Simulation summary

An inhibitor layer of phenol (bound by phenol → C6H5O* + ½ H2) on Mo (110), bare (1.54 nm² supercell, coverage of 0.7 molecules/nm²) was studied in r2SCAN+rVV10, where its van der Waals surface coverage equals 0.24, its diameter of the largest pinhole in the layer equals 8.2 Å and its mean height of the topmost atoms of the molecules above the surface equals 2.9 Å.

Within r2SCAN-D4//ωB97X-D3(BJ), dissociative ionization of gaseous Sr(O2CH)2 by electron impact to give Sr(O2CH), rearranged O2CH⁺ and 2 outgoing electrons (remark: not checked against measurements) is found to have a thermodynamic threshold (T = 0 K) of 13.13 eV.

The etch step *RuOF2 + *F → RuOF3(g) (the Ru is an adatom, and takes F from the terrace) on Ru(0001) with 4.0 F/nm² on the terrace (1.01 nm^2 surface supercell) was studied in r2SCAN+rVV10 (remark: not checked against measurements), where its ΔE_rxn with the product adsorbed in its lowest-energy form found equals 0.12 eV.

Within r2SCAN+rVV10, Cr(CO)6 on θ = 0.25 ML O (fcc hollows, 2×2) on Ir(111) (molecular adsorption, coverage 0.98 nm⁻²) (remark: at best metastable, as a reacted form is lower in r2SCAN+rVV10) is found to have a Q_Bader(adsorbate), net of -0.02 e and a work function shift upon adsorption of -0.40 eV.

Within transition-state theory on rev-vdW-DF2//r2SCAN+rVV10, the reaction [C2F3O2]* + Ru(tmm)(CO)3 → [C2F3O2]Ru(tmm)(CO)2* + CO (Ru(tmm)(CO)3 = tricarbonyl(trimethylenemethane)ruthenium) at a full inhibitor layer of CF3COOH (bound by CF3COOH → C2O2F3* + ½ H2; 6.1 per nm²) on Cu (111), bare (at a gas pressure of 10 Pa, in a 1.48 nm² simulation cell) (remark: not checked against measurements; a higher saddle may lie on the way; a spectator ligand has slipped on or left its metal; with estimated vibrations) is found to have an activation energy of the reaction from the adsorbed state, from the local Arrhenius slope at 250 °C of 2.74 eV, a log10(k/s⁻¹) from the adsorbed state at 250 °C of -13.4, a lg(k_rev/s⁻¹), T = 250 °C of 9.5 and a lg of the reactive collision probability at the surface at 250 °C of -29.6.

Within PBEsol ΔSCF on r2SCAN+rVV10 geometries, an O atom (in CH3O; bonded to C, and to Ga of the surface; accepting an H bond from O) of reacted MeOH (split into CH3O (on Ga) and H (on O)) on amorphous InGaZnO4 with 6.9 OH groups/nm² (coverage 0.86 × 10¹⁴ cm⁻²) (remark: its lab check passed, but had no case like this; one small patch, and a learned potential made the glass; the surface is metastable, as it has a lower form; other products may be lower) is found to have an O 1s BE (vs. E_vac of the adsorbate-free surface, one-point calibration to experiment) of 536.09 eV and an O 1s chemical shift referenced to the substrate's own O 1s line of 1.44 eV.

Within r2SCAN+rVV10//rev-vdW-DF2, *SiH2N(C(CH3)(NCH3))(CH3) → *SiHN(C(CH3)(NCH3))(CH3) + *H on CoSi(100) (Co/Si-term.) (remark: not checked against measurements; the slab's lower magnetic state isn't used) is found to have a reaction energy at infinite separation of the adsorbed species of 0.24 eV.

Within rev-vdW-DF2, AbA/BaB/AcA/CaC-stacked 4-layer WS2 (registry given bottom first, anions in caps) (remark: not checked against measurements) is found to have an a (fixed at the monolayer value) of 3.170 Å, an interlayer binding energy per interface of 22.73 meV/Å^2, a potential step ΔV (upper minus lower vacuum) of -61.3 mV and a P_2D (out of plane, positive upward) of -0.543 pC/m.

Within rev-vdW-DF2, the elementary step Ti(HF)NF3* → TiNF3* + HF* on TiN(100) with mixed N/Ti termination (remark: freeing the products takes more than this barrier; a reactant or product has no intact minimum) is found to have a d(Ti–F) at the transition state for the bond being cleaved of 3.48 Å, a ν_imag of the transition state (magnitude, slab frozen) of 44 1/cm, a net Bader charge of the adsorbate at the transition state of -1.42 e and a zero-point energy correction to the forward activation energy of 0.01 eV.

gaseous WF2⁻ (quartet, anion of: tungsten difluoride) was studied in ωB97X-D3(BJ) (remark: a ground state's spin is unsure), where its vibrational zero-point energy equals 0.080 eV.

a bilayer of α-In2Se3-type Ga2S3 (fourfold side down) in AbBcA AcCbA stacking (registry given bottom first, anions in caps) was studied in LDA (remark: not checked against measurements), where its energy relative to AbBcA BaAcB stacking equals 58.80 meV per unit cell, its spacing of the atomic planes bounding the van der Waals gap equals 3.726 Å and its potential step ΔV (upper minus lower vacuum) equals -2982.0 mV.

electron-impact ion-pair formation from gas-phase PF2Br giving PF2⁺ and Br⁻ was studied in r2SCAN-D4//ωB97X-D3(BJ) (remark: not checked against measurements), where its thermodynamic threshold (T = 0 K) equals 8.72 eV.

Within r2SCAN, an O atom (bonded to 2 In and 2 Zn; 2.63 Å from the defect) at an O vacancy (charge 0; the missing O was bonded to 2 In, 1 Ga and 1 Zn; nearest metals Ga at 1.5 Å, In at 1.9 Å, Zn at 2.0 Å, In at 2.6 Å and Ga at 3.0 Å) in amorphous InGaZnO_x (In/Ga/Zn molar ratio 3/1/2) (remark: such values missed their lab check; a learned potential made the glass) is found to have a NQCC C_Q for ¹⁷O of 2.91 MHz and a η (EFG) of 0.47.

An O atom (bonded to 2 In and 1 Ga; 3.88 Å from the defect) at an O vacancy (charge 0; the missing O was bonded to 1 In, 1 Ga and 2 Zn; nearest metals Ga at 1.6 Å, In at 1.7 Å, Zn at 2.4 Å, Zn at 2.5 Å and Zn at 3.5 Å) in amorphous In-Ga-Zn oxide (In:Ga:Zn = 4:1:1) was studied in r2SCAN (remark: such values missed their lab check; a learned potential made the glass), where its NQCC C_Q for ¹⁷O equals 4.95 MHz and its η (EFG) equals 0.09.

thermal ALD of RuSi on Ru/Si-terminated CsCl-type RuSi(110) from RuCp2, then SiH2Cl2 (doses: 10 Pa for 2 s then 100 Pa for 10 s, with 5 s purges) was studied in a mean-field microkinetic model on r2SCAN+rVV10//rev-vdW-DF2 (worse than guessing on published processes) (remark: this model missed its lab check; growth from the precursor alone may be false; the model has no sink for the precursor's carbon, so any that stays limits growth; some by-products' volatility is assumed; no growth of RuSi, with solid C favoured; that may be false, as this functional puts deposition too far uphill; not yet steady), where its net growth per cycle (GPC) of Ru at 100 °C equals 0.00 atoms/nm² and its net growth per cycle (GPC) of Si at 100 °C equals 0.0052 atoms/nm².

Within LDA, Si-doped polar orthorhombic Hf0.5Zr0.5O2 (Pca2₁) with Si on 6.25% of cation sites (fully relaxed, one Hf15Zr15Si2O64 SQS, uniform shift-across (SA) switching path through Pbcm, O passing through the cation planes) (remark: not checked against measurements) is found to have a ferroelectric switching barrier of 178.7 meV per formula unit, an end-point energy difference of the switching path (final minus initial) at fixed dopant arrangement of -3.8 meV per formula unit and a half the switched polarization along c of 79.2 μC cm⁻².

Within r2SCAN, a freestanding 0.84-nm-thick (001)-oriented thin film of orthorhombic nickel monosilicide (NiSi) (Pnma, No. 62) (conduction along [100] at 300 K, slab of 12 atomic layers cleaved to leave Si 0.59 Å above the underlying Ni plane on each face, ordered array of 5.9 N adatoms per nm² on the upper face) (remark: not checked against measurements; for the clean film: a slightly lower magnetic state may exist) is found to have a ballistic conductance normalized to the clean-film value in the same crystallographic direction of 0.896.

HfCl4 adsorbed on a full inhibitor layer of acetic acid (bound by AcOH + OH* → C2H3O2* + H2O; 5.6 per nm²), less one molecule per cell, on Cu2O(100) with 5.6 bridging OH per nm² (a model of copper's native oxide) (1.43 nm² cell) was studied in transition-state theory on HSE06-D3(BJ)//r2SCAN+rVV10 (remark: not checked against measurements; with estimated vibrations), where its Arrhenius activation energy for molecular desorption (250 °C) equals 1.75 eV, its log10 k_des (k_des in s⁻¹) for desorption of the intact molecule at 150 °C equals -3.5, its log10 k_des (k_des in s⁻¹) for desorption of the intact molecule at 250 °C equals 0.5 and its log10 k_des (k_des in s⁻¹) for desorption of the intact molecule at 350 °C equals 3.2.

The reaction C6H6N* + H2 → aniline + H* at a full inhibitor layer of aniline (bound by aniline + OH* → C6H6N* + H2O; 4.5 per nm²) on amorphous Al2O3 with 7.2 OH/nm² (at a gas pressure of 10 Pa, in a 1.11 nm² simulation cell) was studied in transition-state theory on r2SCAN+rVV10 (remark: this method missed its lab check on layers' densities and losses; one patch of a glass that a learned potential made; the loss may only thin the layer; the slab has a lower form), where its log10(r_net / s⁻¹) per site at 150 °C, competing reactions neglected equals -17.8, its log10(r_net / s⁻¹) per site at 250 °C, competing reactions neglected equals -13.8, its log10(r_net / s⁻¹) per site at 350 °C, competing reactions neglected equals -11.2 and its log10(r_net / s⁻¹) per site at 450 °C, competing reactions neglected equals -9.2.

tetragonal BaGe2Mg2 (I4/mmm, No. 139) (r2SCAN-optimized geometry) was studied in LAK + Boltzmann transport with a constant relaxation time (remark: the same calculation in r2SCAN missed its lab check on Hall coefficients for a constant mean free path; the mean Hall coefficient's sign depends on the scattering that is assumed), where its ordinary low-field Hall coefficient RH for B ∥ a at 295 K (negative for electrons) equals 17.2 ×10⁻¹⁰ m³/C, its RH (ordinary, B → 0, B ∥ c, T = 295 K, negative if electron-like) equals 14.9 ×10⁻¹⁰ m³/C and its ordinary Hall coefficient R0 in the weak-field limit at 295 K, averaged over directions (negative for electron-like carriers) equals 16.4 ×10⁻¹⁰ m³/C.

A substitutional tungsten impurity in diamond cubic elemental silicon (Fd-3m, No. 227) (charge 0, spin 1, about Td symmetry, nucleus: Si with 3 Si at 2.36 Å and 1 W at 2.45 Å, 2.45 Å from the atom with the most spin, mean of 4 alike) was studied in HSE06 (remark: the isotropic part lacks core polarization), where its ²⁹Si A-tensor principal component of least magnitude equals 32.7 MHz, its intermediate-magnitude principal value of the ²⁹Si hyperfine tensor equals 32.7 MHz and its silicon-29 hyperfine interaction along the principal axis of strongest coupling equals 36.5 MHz.

Within DD-RSH-CAM, a hafnium atom occupying a tantalum lattice site in B-ditantalum pentoxide (remark: this method missed its lab check) is found to have an upper limit of the stable charge-state range of 1 e and a lowest stable charge state q of -1 e.

the beryllium–molybdenum neutral-atom pair in isolation (lowest electronic state found, relative to the separated-atom limit) was studied in scalar-relativistic LDA (remark: not checked against measurements), where its interaction energy at a separation of 0.1 Å equals 11412.3 eV, its interaction energy at a separation of 0.125 Å equals 7859.5 eV, its interaction energy at a separation of 0.15 Å equals 5679.1 eV, its interaction energy at a separation of 0.2 Å equals 3314.6 eV, its interaction energy at a separation of 0.25 Å equals 2151.6 eV and its interaction energy at a separation of 0.3 Å equals 1466.3 eV.

Within PBE0-D3(BJ)//ωB97X-D3(BJ), the reaction TaCl4(OH)(g) + e⁻ → TaCl4⁻(g) + OH(g) (remark: not checked against measurements; a ground state's spin is unsure) is found to have a thermodynamic threshold (T = 0 K) of 2.48 eV.

Within RPBE//r2SCAN+rVV10, the reaction PH3(g) → PH2* + H* (dissociative adsorption; PH2 goes to the Si atom and H to the P atom) at the two atoms of one dimer (bare Si and bare P) on clean Si(001)-2x1 (periodic surface cell, 2.36 nm²) (remark: r2SCAN+rVV10 missed its lab check on barriers; a lower path may exist; the adsorbed state is at another site) is found to have an activation energy from the adsorbed state of 1.00 eV.

the reaction H2* + Cl* → HCl* + H* on Al/Rh-terminated RhAl(110) was studied in harmonic transition-state theory on optB88-vdW//rev-vdW-DF2 (remark: the same calculation in rev-vdW-DF2 missed its lab check on barriers), where its log10 of the forward rate constant in site⁻¹ s⁻¹ at 200 °C and unit coverages equals 0.0, its log10 of the forward rate constant in site⁻¹ s⁻¹ at 300 °C and unit coverages equals 2.3, its log10 of the forward rate constant in site⁻¹ s⁻¹ at 400 °C and unit coverages equals 3.9 and its log10 of the reverse rate coefficient in s⁻¹ per surface site at 300 °C, for unit coverages of the reacting species equals 9.5.

Within RPBE//rev-vdW-DF2, CrB-type scandium monosilicide is found to have a ΔEf of -0.81 eV atom⁻¹.

Within r2SCAN+rVV10, the reaction [C5H7O2]* + Ru(dmbd)(CO)3 → [C5H7O2]Ru(dmbd)(CO)2* + CO (Ru(dmbd)(CO)3 = tricarbonyl(2,3-dimethylbutadiene)ruthenium) at a full inhibitor layer of acetylacetone (enol) (bound by Hacac + NH2* → C5H7O2* + NH3; 3.4 per nm²), less one molecule per cell, on amorphous Si3N4 with 4.3 NH2 and 4.3 NH per nm² (1.16 nm² cell) (remark: an unconfirmed saddle; one patch of a glass that a learned potential made; the slab has a lower form) is found to have a Bader partial charge on the reacting O atom in the transition-state structure of -1.19 e, a Bader partial charge on the reacting Ru atom in the transition-state structure of 0.90 e and a Bader partial charge on the reacting C atom in the transition-state structure of 1.11 e.

Within scalar-relativistic r2SCAN, the zirconium–molybdenum neutral-atom pair in isolation (lowest-energy electronic state found) is found to have a ΔE from the lowest to the next-lowest electronic configuration found at R = 0.4 Å of 0.23 eV, a ΔE from the lowest to the next-lowest electronic configuration found at R = 0.45 Å of 0.31 eV, a ΔE from the lowest to the next-lowest electronic configuration found at R = 0.5 Å of 0.35 eV, a ΔE from the lowest to the next-lowest electronic configuration found at R = 1.5 Å of 0.91 eV, a ΔE from the lowest to the next-lowest electronic configuration found at R = 1.6 Å of 0.31 eV and a ΔE from the lowest to the next-lowest electronic configuration found at R = 1.8 Å of 0.42 eV.

Within r2SCAN ΔSCF on r2SCAN+rVV10 geometries, a surface C atom (bonded to H and 3 Si; level with the surface's top heavy atom; one of 12 alike) of 4H-SiC(000-1), with one H on each top C atom is found to have a binding energy Eb of the carbon 1s level with respect to the vacuum level on a scale anchored to one measured peak of 286.50 eV, a C 1s chemical shift referenced to the substrate's own C 1s line of 0.62 eV, an initial-state part of BE(C 1s) − BE(substrate C 1s) of 0.22 eV and a ΔBE_final(C 1s) vs. substrate peak of 0.40 eV.

Within HSE06, S on Sb's site in AlSb (F-43m) (remark: this method missed its lab check) is found to have an upper limit of the stable charge-state range of 1 e and a lowest stable charge state q of 0.00 e.

Within transition-state theory on r2SCAN+rVV10, the reaction O-H* + MoF6 → O-MoF5* + HF at a full inhibitor layer of acetylacetone (enol) (bound by Hacac → C5H7O2* + H*; 0.7 per nm²) on amorphous SiO2 with 4.1 OH per nm² (1.45 nm² cell, gas at 10 Pa) (remark: not checked against measurements; one patch of a glass that a learned potential made; the slab has a lower form; with estimated vibrations) is found to have an activation energy of the reaction from the adsorbed state, from the local Arrhenius slope at 400 °C of 0.65 eV, a log10 of the first-order pre-exponential factor for reaction of the adsorbed species in s⁻¹ at 400 °C of 12.4, a log10(k/s⁻¹) from the adsorbed state at 400 °C of 7.5, a lg(k_rev/s⁻¹), T = 400 °C of 8.9, an Ea for desorption of the gaseous product (Arrhenius, 400 °C) of 0.33 eV and a log10(A_des / s⁻¹) for the gaseous product at 400 °C of 15.1.